Calculated properties

DD-PBE0 on HSE06 geometries run on BN (F-43m), N on B's site, charge +1, spin 1/2, about C3v symmetry, nucleus: B with 4 N at 1.51 to 1.57 Å, 1.51 Å from the atom with the most spin, mean of 3 alike finished: isotropic ¹¹B hyperfine coupling a = -16.4 MHz, axial ¹¹B hyperfine coupling b (A∥ = a + 2b) = 2.55 MHz, net spin on the atom (in its Voronoi cell) = -0.003 electrons